monoclinic Sc<sub>4</sub>Y<sub>3</sub>N<sub>7</sub> (C2/m, no. 12) was studied in PET-OMat-S (machine-learned potential), where its Voigt–Reuss–Hill shear modulus equals 129.5 GPa, its Young's modulus (Voigt–Reuss–Hill average) equals 309.5 GPa, its Poisson's ratio from the Hill-averaged bulk and shear moduli equals 0.195, its polycrystalline longitudinal elastic wave velocity v<sub>l</sub> equals 8.274 km s⁻¹, its S-wave velocity of the polycrystalline material equals 5.094 km s⁻¹ and its Debye temperature derived from elastic moduli equals 712.7 K. tetragonal Sr<sub>2</sub>RuNbO<sub>6</sub> (P4/mmm, no. 123) was studied in SevenNet-0 (machine-learned potential), where its Voigt–Reuss–Hill shear modulus equals 62.40 GPa, its Young's modulus (Voigt–Reuss–Hill average) equals 165.4 GPa, its second-order elastic constant C<sub>11</sub> equals 269.4 GPa, its second-order elastic constant C<sub>12</sub> equals 103.2 GPa, its second-order elastic constant C<sub>13</sub> equals 98.13 GPa and its second-order elastic constant C<sub>33</sub> equals 285.5 GPa. Within MACE-MPA-0 (machine-learned potential), tetragonal HfSnSi<sub>2</sub>O<sub>8</sub> (I-4m2, no. 119) is found to have a Voigt–Reuss–Hill shear modulus of 90.91 GPa, a Young's modulus (Voigt–Reuss–Hill average) of 237.6 GPa, a second-order elastic constant C<sub>11</sub> of 361.5 GPa, a second-order elastic constant C<sub>12</sub> of 69.31 GPa, a second-order elastic constant C<sub>13</sub> of 143.5 GPa and a second-order elastic constant C<sub>33</sub> of 444.5 GPa. Within PET-OMAD-S (machine-learned potential), trigonal HfTiNbN<sub>3</sub> (P3m1, no. 156) is found to have a Voigt–Reuss–Hill shear modulus of 142.2 GPa, a Young's modulus (Voigt–Reuss–Hill average) of 364.0 GPa, a second-order elastic constant C<sub>11</sub> of 444.8 GPa, a second-order elastic constant C<sub>12</sub> of 149.2 GPa, a second-order elastic constant C<sub>13</sub> of 222.9 GPa and a second-order elastic constant C<sub>33</sub> of 402.3 GPa.